Simulation summary

We ran r2SCAN+D3(BJ) on In2H2SeS in P-1, triclinic (2 + 2 superlattice) and found that its reciprocal of the direction-averaged inverse hole effective mass is 2.187 m_0.
When HfZr6In in P-6m2, hexagonal is calculated with N12-SX, the computed energy band gap is 0.0 eV.
We ran mBJ on B2AsP in P-4m2, tetragonal (2 + 2 superlattice) and found that its threshold energy for strong absorption (10 per micrometer) is 4.037 eV, its reflectance (589 nm) is 25.12 %, its refractive index n (λ = 589 nm) is 3.009, its k (589 nm) is 0.001, its refractive index n (λ = 193 nm) is 3.958 and its k (193 nm) is 3.860.
We ran PET-MAD-S 1.6 (machine-learned potential) on Cd2HfAlPd4 in P4/nmm, tetragonal (2 + 2 superlattice) and found that its compression modulus is 133 GPa.